Task: estimate the DFT-PBEsol result for silicon(111) (15.8 Å layer with hydrogen surface passivation).
Answer: electron affinity 3.90 eV

Task: estimate the DFT-r2SCAN result for CuPt-ordered Ga2PAs(11-20) (6.0 Å thick).
Answer: electron affinity 4.85 eV

Task: estimate the PBE+D3(BJ) result for trigonal Cd2PCl(11-20) (P3m1) (4.3 Å thick).
Answer: electron affinity 3.69 eV

Task: estimate the HSE06@PBE result for WZ indium(III) phosphide(10-10) (7.1 Å thick).
Answer: electron affinity 3.62 eV
Measurements on InP (zincblende, F-43m) find an electron affinity of 4.35 eV (300 K).

Q: What does DFT-PBE give for the (001) surface of α-PbF2 (Pnma) (11.5 Å film)?
A: The electron affinity is 2.15 eV.

Task: estimate the PBE+D4 result for rhombohedral LuAP(11-20) (R3c) (5.2 Å thick).
Answer: electron affinity 2.64 eV

Task: estimate the DFT-PBEsol result for trigonal AlIn2Ga3As6(10-10) (P31m) (18.4 Å thick).
Answer: electron affinity 4.18 eV

Q: What does DFT-PBEsol give for trigonal Ga2NAs(11-20) (P3m1) (7.1 Å thick)?
A: The electron affinity is 4.37 eV.

Task: estimate the DFT-PBE result for a sheet of BiSbTe3.
Answer: electron affinity 4.25 eV

Task: estimate the DFT-PBE result for orthorhombic HgGeSe2(100) (Pmn21) (5.9 Å thick).
Answer: electron affinity 4.63 eV

Q: What does SCAN give for a (110) slab of mercuric telluride (approximately 12 Å thick, with Se on the outermost Te sites)?
A: The electron affinity is 4.98 eV.

Task: estimate the PBEsol+D3(BJ) result for monoclinic InGa4PSb4(010) (Cm) (8.6 Å thick).
Answer: electron affinity 3.83 eV

Q: What does DFT-HSE06 give for tetragonal SnGeTe2(110) (P4/mmm) (15.3 Å thick) (remark: doubtful: the step to a band edge, which was taken from another method's bands, may not hold here)?
A: The electron affinity is 3.93 eV.

Q: What does DFT-r2SCAN give for orthorhombic GeZrO4(100) (Cmmm) (13.1 Å thick)?
A: The electron affinity is 6.47 eV.

Q: What does DFT-PBE give for trigonal ZnHgSSe(11-20) (P3m1) (8.3 Å thick)?
A: The electron affinity is 4.48 eV.

Q: What does HSE06@PBE give for the (001) surface of monoclinic ZrO2 (P21/c) (10.6 Å film)?
A: The electron affinity is 2.54 eV.
Experiment gives ZrO2 (phase not stated) an electron affinity of 2.5 eV.

Task: estimate the DFT (LDA) result for a freestanding sheet of monoclinic Sn3S2Se4 (Cm) (1 monolayer) (remark: doubtful).
Answer: electron affinity 5.30 eV

Q: What does DFT-r2SCAN give for tetragonal SnSiO4(100) (P-421m) (11.3 Å thick)?
A: The electron affinity is 4.94 eV.

Q: What does HSE06@PBE give for orthorhombic Li9Bi2Sb(001) (Immm) (21.0 Å thick)?
A: The electron affinity is 3.10 eV.

Q: What does HSE06@PBE give for a sheet of SnSSe (P63mc) (1 layer) (remark: doubtful)?
A: The electron affinity is 5.17 eV.

Q: What does DFT-PBEsol give for hexagonal ScTlS2(11-20) (P63/mmc) (5.6 Å thick)?
A: The electron affinity is 3.32 eV.

Q: What does DFT-PBE give for the (0001) surface of LuF3 (P-3c1) (6.8 Å film)?
A: The electron affinity is 2.26 eV.

Task: estimate the DFT-PBEsol result for hexagonal potassium phosphide(0001) (P63/mmc) (20.3 Å thick).
Answer: electron affinity 1.88 eV

Q: What does DFT-r2SCAN give for hexagonal KSnAs(10-10) (P63mc) (7.1 Å thick)?
A: The electron affinity is 2.73 eV.